Simulation summary

| Compound | Symmetry | Case | Functional | Remark | Result |
|---|---|---|---|---|---|
| Sr2IrNi3Sn4 | P-4m2 | Co substituting for Ni (4-fold site), 1 in 12 | SevenNet-0 (machine-learned potential) | - | ΔE_sub 0.60 eV |
| BeZn2Hg2Te5 | P1 | - | OFR2 | doubtful: it includes the strain energy of another functional's geometry | ΔH_f -0.33 eV/atom |
| CaZnGa3 | I4mm | (100) surface, 4.1 Å film | HSEsol | - | work function φ 4.11 eV |
| Sc3Pd4Ag | R-3m | Cu substituting for Pd (next to 3 Ag, 6 Pd and 5 Sc), 1 in 16 | r2SCAN+rVV10 | - | mean density of states in a window of roughly ±0.4 eV centred on E_F 0.556 states/eV per atom |
| AgCd2AlSe4 | I-42m | - | PBEsol | - | average volume per atom 26.0 A^3/atom |
| Ti4AlSb(110) | C2/m | 13.6 Å film | MACE-MPA-0 (machine-learned potential) | - | γ_surf 1.68 J/m2 |
| Ti3Co2Cu(110) | P4/mmm | 8.3 Å film | PBEsol | - | avg. NN distance r_NN 2.445 Å; slab thickness between the outermost nuclei 6.379 Å; shortest interatomic distance d_min 2.344 Å |
| MgPd2Ga | Fm-3m | neutral Pd antisite on the Mg site, 32-atom cell | HSE06 | - | mean density of states in a window of roughly ±0.4 eV centred on E_F 0.305 states/eV per atom |
| LaCoPdSb2 | P4/nmm | - | PBEsol | - | lowest ω_opt(Γ) (< 0 if imaginary) 45.94 cm^-1 |
| Ga2SiSe | I-42d | - | r2SCAN | - | modulus of rigidity (Hill average) 38.24 GPa; aggregate Young's modulus Y (VRH) 95.77 GPa; stiffness matrix element C11 98.43 GPa; stiffness matrix element C12 48.92 GPa; stiffness matrix element C13 45.39 GPa; stiffness matrix element C33 103.5 GPa |
| Fe5Pt(11-20) | R-3m | 3.9 Å film | HSE06 | not the ground state | mean density of states in a window of roughly ±0.2 eV centred on E_F 0.274 states/eV per atom; maximum spin magnetic moment on a single atom 3.442 Bohr magnetons |
| La2AgZn4Ge3 | P-4m2 | neutral Zn vacancy (site 1 of 3), 30-atom cell, from the pure elements | HSE06 | doubtful: it includes the strain energy of another functional's geometry | ΔE_f 0.60 eV |